Calculated properties

compound	symmetry	system	method	remark	result
Ba2AlTaO6	Fm-3m	-	PBE0@PBE	-	theoretical energy gap 6.14 eV
Ge9Si7	Cm	-	HSE03	-	theoretical energy gap 0.90 eV
Au4In7Sb	Amm2	at 4 GPa	PBEsol	-	DOS near E<sub>F</sub> (about ±0.4 eV) 0.311 states/eV per atom
PbGe9	Cm	-	PBE	-	V/N 25.6 Å³ per atom
OsSr<sub>2</sub>NaS<sub>6</sub>	Fm-3m, no. 225	under an applied pressure of 6 GPa	PBE	-	V/N 21.3 Å³ per atom
VTiO<sub>4</sub>	Pc, no. 7	-	PBE	doubtful: it includes the strain energy of another functional's geometry	formation energy per atom -2.72 eV per atom
Ba2Rh2N3F3	Fmm2	-	LDA	doubtful: it includes the strain energy of another functional's geometry	formation energy per atom -1.38 eV per atom
WMoSe2Te2	P-6m2	+0.5% biaxial strain in the (0001) plane	HSE06@PBE	doubtful: the step to a band edge, which was taken from another method's bands, may not hold here	theoretical lowest direct band-gap energy E<sub>dir</sub> 0.921 eV
WPCl	P-6m2	-	PBE+D3(BJ)	-	lattice parameter along the a axis 3.009 Å; length of lattice vector c 12.91 Å; calculated density 8.208 g/cm³; mean NN distance 2.503 Å; shortest P–X distance (X in the first shell) 2.483 Å; maximum distance from P to its first-shell neighbors 2.483 Å
Nb<sub>2</sub>TaHfN<sub>4</sub>	C2/m, no. 12	uniaxial [100] strain of -2%	PET-OMat-S (machine-learned potential)	-	V/N 11.1 Å³ per atom
HgZn<sub>5</sub>S<sub>6</sub>	P3m1, no. 156	-	HSE06	-	theoretical lowest direct band-gap energy E<sub>dir</sub> 2.172 eV
Al<sub>5</sub>ScN<sub>6</sub>	P3m1, no. 156	-	PET-OMat-S (machine-learned potential)	-	elastic constant C<sub>44</sub> 75.10 GPa; Poisson's ratio (Hill) 0.279; longitudinal acoustic velocity (polycrystalline average) 9.651 km/s; transverse elastic wave velocity in the polycrystal 5.347 km/s; Debye temperature (elastic) 791.1 K
InScO<sub>3</sub>	R3c, no. 161	-	r2SCAN	-	bulk modulus 182 GPa
AuSbW<sub>2</sub>O<sub>8</sub>	P2, no. 3	-	PBEsol	-	theoretical lowest direct band-gap energy E<sub>dir</sub> 1.426 eV
RePtS4	P2/m	-	r2SCAN	doubtful: it includes the strain energy of another functional's geometry	formation energy per atom -0.30 eV per atom
ZrVS<sub>2</sub>Se<sub>2</sub>	P3m1, no. 156	-	PBE+D3(BJ)	-	formation energy per atom -1.10 eV per atom